Calculated properties

gas-phase oxidative addition Ir(EtCp)(CO) + CH4 → IrH(EtCp)(CH3)(CO) by transition-state theory with Eckart tunneling on r²SCAN-D4//ωB97X-D3(BJ) (remark: the same calculation in ωB97M-V missed its lab check on rates; needs a change of spin, so may be far slower; may be far slower at low pressure; a path in another spin may be far faster; strong spin-orbit coupling is left out) -> log10 of the high-pressure-limit rate constant (cm³ molecule⁻¹ s⁻¹) for the triplet pathway at 100 °C -30.5, log10 of the high-pressure-limit rate constant (cm³ molecule⁻¹ s⁻¹) for the triplet pathway at 200 °C -26.7, log10 of the high-pressure-limit rate constant (cm³ molecule⁻¹ s⁻¹) for the triplet pathway at 300 °C -24.2, log10 of the high-pressure-limit rate constant (cm³ molecule⁻¹ s⁻¹) for the triplet pathway at 400 °C -22.3
α-cristobalite SiO2(101) surface with 4.9 single silanol groups per nm², loss peak (mostly the bend of OH bonded to Hf and Si) in the infrared difference spectrum (after less before, reacting groups only, field normal to the surface, 20 cm-1 line width) of the step O-HfCl3* + O → O-HfOCl2* + Cl (earlier: HfCl4 binds at O-H and loses Cl as HCl), 1.6 nm² cell by r²SCAN+rVV10 (remark: such values missed their lab check in r2SCAN+rVV10; the product may have lower forms) -> vibrational frequency in the harmonic approximation 1136 1/cm
substitutional I impurity at a lattice site 2.3 Å beneath the (10-11) surface of Ru by BEEF-vdW on rescaled rev-vdW-DF2 geometries (remark: the same calculation in rev-vdW-DF2 missed its lab check on pure metals) -> E_sub (I from HI(g) − ½H2(g), Ru to Ru(s)) 3.82 eV, segregation energy relative to the equivalent site 4.4 Å below the surface (negative if this site is favored) 0.24 eV
chlorinated α-Al2O3(0001) surface with 5.1 nm⁻² terminal Cl and 5.1 nm⁻² bridging OH, Si atom (in C4H12NSi; bonded to 2 H and N, and to 3 O of the surface) of the adsorbed product of the step O-H* + SiH2(NEt2)2 → O-SiH2(NEt2)* + HNEt2, coverage 0.73 per nm² by r²SCAN on r²SCAN+rVV10 geometries (remark: the product may have lower forms) -> ground-state QTAIM charge of Si 2.99 e, Bader charge on Si in the core-hole state, including the charge of the hole 2.59 e, screening electrons gained by the adsorbate with the core hole (Bader count, which overstates charge transfer) 0.54